Simulation summary

1. bilayer of α-In2Se3-type Ga2S3 (fourfold side up) on α-In2Se3-type Ga2S3 (fourfold side down) in AbBcA AcBbA stacking, site order: bottom to top, uppercase = anion: LDA (remark: not checked against measurements) energy relative to AbBcA BaCcB stacking 60.52 meV per unit cell, interlayer spacing between the facing atomic planes 3.720 Å
2. calcium- and silicon-codoped wurtzite GaN, with 8.33% and 8.33% of cation sites occupied, respectively, (0001) thin film under +2% biaxial strain, one quasirandom Ga₄₀Ca₄Si₄N₄₈ supercell, monodomain state: PBEsol (remark: the same calculation in r2SCAN+rVV10 missed its lab check) piezoelectric constant d33,f of a clamped film (along its normal) 3.83 pm/V
3. fcc Ag(111) with one adsorbed Ag atom per cell, 117 Å² surface cell: r2SCAN + Boltzmann transport (remark: this method missed its lab check) diffuseness 1 - p of electron scattering (share of drift momentum lost, 0 if specular) 0.278, added resistivity times thickness per surface of a thick film 4.27 μΩ cm nm, diffuse-scattering cross-section per defect 20.6 Å², rise in resistivity times thickness over the clean surface's, scaled to one defect per nm² 3.16 μΩ cm nm
4. amorphous phase of In-Ga-Zn-O with 3:1:2 cation stoichiometry, In atom (with a share of the trapped electrons; neighbours O at 2.15, 2.27, 2.29 and 2.35 Å; nearest metal Zn at 2.70 Å; 1.93 Å from the defect) at an O vacancy (charge 0; the missing O was bonded to 3 In and 1 Zn; nearest metals Zn at 1.6 Å, In at 1.9 Å, In at 2.5 Å, In at 2.9 Å and In at 3.1 Å): HSE06 ΔSCF on r2SCAN geometries (remark: not checked against measurements; a learned potential made the glass; it may ionize in a larger cell) core-level In 3d binding-energy shift (relative to its element's mean in the defect-free film) -0.67 eV
5. bare Mo(110), ordered monolayer of the sulfonic acid C12H26O3S (R-SO3H → RSO3* + ½ H2, R = dodecyl), 3.58 molecules per nm², 1 per cell: BEEF-vdW on rev-vdW-DF2 geometries (remark: not checked against measurements) reaction energy per molecule (from the uncoated surface and the gas, negative if favourable) -2.85 eV, work function of the uncoated surface 4.79 eV
6. 3C-SiC (space group F-43m), Co incorporated on the C sublattice, charge state +1, Co relaxed off-center, resembling an interstitial–vacancy pair: r2SCAN distance from Co to Si (the 3 nearest Si among the neighbors of Co and of its starting site) 2.08 Å, stretching force constant between Co and Si (the 3 nearest Si among the neighbors of Co and of its starting site) 13.0 eV/Å², distance from Co to C (the 3 nearest C among the neighbors of Co and of its starting site) 2.19 Å, stretching force constant between Co and C (the 3 nearest C among the neighbors of Co and of its starting site) 3.3 eV/Å², distance from Co to Si (the 4th nearest Si among the neighbors of Co and of its starting site) 3.10 Å, stretching force constant between Co and Si (the 4th nearest Si among the neighbors of Co and of its starting site) -3.4 eV/Å²
7. PtAl (space group P213), free-standing 1.13 nm thick (111) film, 16 atomic layers, unlike faces with the top one Pt-terminated and cut 0.87 Å above the next Al layer: PBEsol on rescaled r2SCAN geometries (remark: this method missed its lab check on elements' work functions) work function (mean of the top and bottom faces) 4.76 eV
8. Ta (space group Im-3m), interstitial B at the coherent twin boundary on (112), after in-plane rigid-body translation from the ideal configuration: r2SCAN (remark: not checked against measurements; may be too low, as whole planes slid; may not be converged with the cell's size) segregation energy (on the lowest site in the fault, negative if bound) -0.561 eV
9. amorphous Si3N4 with 4.3 NH2 and 4.3 NH per nm², RuO4 adsorbed on a full inhibitor layer of benzotriazole (bound by benzotriazole + NH2* → C6H4N3* + NH3; 3.4 per nm²), less one molecule per cell,, 1.16 nm² cell, gas at 10 Pa: transition-state theory on optB88-vdW//r2SCAN+rVV10 (remark: not checked against measurements; one patch of a glass that a learned potential made; the slab has a lower form; with estimated vibrations) log10 of the equilibrium fractional coverage by the intact molecule, ignoring reactions (250 °C) -4.4
10. an isolated pair of neutral Al atoms, lowest electronic state found, relative to the separate atoms: scalar-relativistic CCSD(T) (remark: not checked against measurements) interaction energy (1.4 Å apart) 12.78 eV, interaction energy (1.5 Å apart) 8.905 eV, interaction energy (1.6 Å apart) 5.918 eV, interaction energy (1.8 Å apart) 1.975 eV, interaction energy (2 Å apart) -0.080 eV, interaction energy (2.2 Å apart) -1.003 eV
11. RuCpEt(CO)2 adsorbed on W(110), with half a layer of O in threefold hollows (2×1), molecularly adsorbed at 0.88 per nm²: vdW-DF2 (remark: not checked against measurements) adsorption energy (negative if bound) -0.01 eV
12. H-occupied O vacancy in amorphous In-Ga oxide with In:Ga = 1:2, -1 charge state, H–In bond lengths 1.71 Å and 2.33 Å, shortest H···O distance 2.33 Å: r2SCAN (remark: a learned potential made the glass; this method's wavenumbers just missed their lab check) highest harmonic wavenumber of H 1894 cm-1, Bader charge of H -0.41 e
13. change from [MgF(OH)(H₂O)₄] (distorted octahedron, spin multiplicity 1) to [MgF(OH)(H₂O)₃] (trigonal bipyramid, spin multiplicity 1) in aqueous medium, mass-balanced with liquid-phase water: r2SCAN-D4/SMD//B3LYP-D4 with no outer waters (remark: not checked against measurements) standard Gibbs energy change at 25 °C -2.6 kJ/mol
14. TiN (100), bare, reaction Mo(C6H6)2 → C12H11Mo* + H* (by C-H scission, on the surface's metal atoms) at a full inhibitor layer of acetic acid (bound by AcOH → C2H3O2* + ½ H2; 5.6 per nm²), lateral cell area: 1.78 nm²: rev-vdW-DF2//r2SCAN+rVV10 (remark: not checked against measurements; a structure isn't fully relaxed; from a constrained structure, not a true saddle) transition-state energy (relative to the separated reactants) 4.31 eV, shift of the transition-state energy by the inhibitor (inhibited less uninhibited surface, each at its best site) 3.84 eV
15. Kr + Pt system (two neutral atoms in free space), unrestricted formalism, lowest electronic state obtained: scalar-relativistic r2SCAN expectation value of S² (1.4 Å apart) 0.00, expectation value of S² (1.5 Å apart) 0.00, expectation value of S² (1.6 Å apart) 0.00, expectation value of S² (1.8 Å apart) 0.00, expectation value of S² (2 Å apart) 0.00, expectation value of S² (2.2 Å apart) 0.00
16. oxygen vacancy in amorphous In–Zn–O (In:Zn = 1:3): DD-PBE0 (remark: a learned potential made the glass; not checked against measurements) standard deviation over sites of the lowest single-hop barrier (charge +2, the vacancy moves) 0.38 eV